First-principles data

Formula, Case, Theory, Remark, Thermodynamic charge transition level ε(+1/0) referenced to the Si₀.₇₅Ge₀.₂₅ valence band maximum [eV]
Ge dangling bond back-bonded to three Si atoms near the SiO₂/relaxed Si₀.₇₅Ge₀.₂₅(001) interface, at a depth of 0.6 Å in the Si₀.₇₅Ge₀.₂₅ from interface 2, HISS, one site in one model; one charge is only metastable; the same calculation in HSE06 failed its lab check on Si and SiC, -0.14